Computed values

Compound & System & Method & Remark & Distance from the attacked Si to the molecule's S [Å] \\
\hline
amorphous Si$_{36}$F$_8$O$_{68}$ representing fluorosilicate glass (SiOF) with 7 at.% F & reaction Si-F + H2S → Si-SH + HF of one molecule with one Si-F bond, at one 1.58 Å bond picked for a low transition state and for a low product, with the attacked Si bonded to 1 F and 3 O, and the leaving F to 1 Si, in the product & r²SCAN+rVV10 & the glass is a bond-switching model & 2.10 \\